Calculated properties

With r2SCAN, we obtain for a (105) slab of Bi2 Nb2 O9 Pb1 [I4/mmm, no. 139] an ionization potential (IP) of 6.6 eV.
Calculations on a (001) slab of As3 N1 Sn2 Zn2 [C2, no. 5] with r2SCAN yield an ionization potential (IP) of 5.0 eV.
With r2SCAN, we obtain for the (100) surface of Mg3Sn2O7 [Cmc21] an ionization potential (IP) of 5.8 eV.
Calculations on a (100) slab of Cl1 N1 Zn2 [Pna21, no. 33] with r2SCAN yield an ionization potential (IP) of 5.8 eV.
With r2SCAN, we obtain for a (100) slab of Ca1 Cu2 O2 [I41/amd, no. 141] an ionization potential (IP) of 4.0 eV.
Calculations on a (110) slab of chalcopyrite BeSnAs2 [I-42d, no. 122] with r2SCAN+rVV10 yield an ionization potential (IP) of 5.2 eV.